Formula	Symmetry	Theory	Calculated band gap E_g [eV]
lead zirconium molybdenum oxide (PbZrMoO₆)	R3m, No. 160	DD-RSH-CAM with spin-orbit coupling	3.71
CsW(O2)F5	C2	HSE	4.28
Zn₄SeS₃	I-42m, No. 121	HSE	3.09
MgIn₂P₁₂N₂₂	C2/m, No. 12	HSE	4.33
(NO)(B₂F₇)	P1, No. 1	r2SCAN+rVV10	3.11
Zr2TiO3	P-62m	r2SCAN+U	0.00
La2ThSi6CN10	Cmm2	HSE	2.87
Zn(OH)₂·H₂O	R3, No. 146	HSE	5.49